{"compound": "Ag3Cu2", "space_group": "R-3m, No. 166", "method": "GGA-PBEsol", "remark": "without LO-TO splitting", "highest Γ-point phonon frequency [cm⁻¹]": 239}
{"compound": "Ni7Pt3", "space_group": "Pmm2, No. 25", "method": "PET-OMat-S (machine-learned potential)", "remark": "without LO-TO splitting", "highest Γ-point phonon frequency [cm⁻¹]": 259}
{"compound": "Al3PtRhRu", "space_group": "Amm2, No. 38", "method": "PET-OMAD-S (machine-learned potential)", "remark": "without LO-TO splitting", "highest Γ-point phonon frequency [cm⁻¹]": 343}
{"compound": "In3ScZr2", "space_group": "Cmmm, No. 65", "method": "PET-OMat-S (machine-learned potential)", "remark": "without LO-TO splitting", "highest Γ-point phonon frequency [cm⁻¹]": 206}
{"compound": "GaPt4Sc5", "space_group": "P4/mmm, No. 123", "method": "GGA-PBEsol", "remark": "without LO-TO splitting", "highest Γ-point phonon frequency [cm⁻¹]": 277}
{"compound": "V3CrAl2C2", "space_group": "P3m1", "method": "SevenNet-l3i5 (machine-learned potential)", "remark": "without LO-TO splitting", "highest Γ-point phonon frequency [cm⁻¹]": 678}
{"compound": "Ag2KO4V", "space_group": "I-42m, No. 121", "method": "PET-MAD-S 1.6+D3(BJ) (machine-learned potential)", "remark": "doubtful: it relaxed to a cell whose proportions differ from the given one's by over 8%; without LO-TO splitting", "highest Γ-point phonon frequency [cm⁻¹]": 767}
{"compound": "InSe3", "space_group": "P1, No. 1", "method": "PET-OMat-S+D3(BJ) (machine-learned potential)", "remark": "without LO-TO splitting", "highest Γ-point phonon frequency [cm⁻¹]": 236}
{"compound": "BiLa6Se5", "space_group": "C2/m, No. 12", "method": "PET-OMAD-S (machine-learned potential)", "remark": "without LO-TO splitting", "highest Γ-point phonon frequency [cm⁻¹]": 192}
{"compound": "Sb2ScY", "space_group": "P-3m1, No. 164", "method": "GGA-PBEsol", "remark": "without LO-TO splitting", "highest Γ-point phonon frequency [cm⁻¹]": 252}
{"compound": "Ca2MgS3", "space_group": "Immm, No. 71", "method": "PET-OMat-S+D3(BJ) (machine-learned potential)", "remark": "without LO-TO splitting", "highest Γ-point phonon frequency [cm⁻¹]": 293}
{"compound": "Fe3Pt2Ni5", "space_group": "P4/mmm", "method": "SevenNet-0 (machine-learned potential)", "remark": "without LO-TO splitting", "highest Γ-point phonon frequency [cm⁻¹]": 317}